First-principles data

Crystal; Symmetry; Case; Method; g(EF), electronic density of states per atom at the Fermi level [states/(eV atom)]
IrAl; Pm-3m; randomly placed Mg atoms on Al sites, 6.1 per 100 lattice sites, or 12% of the Al sites; r2SCAN on PBEsol geometries; 0.11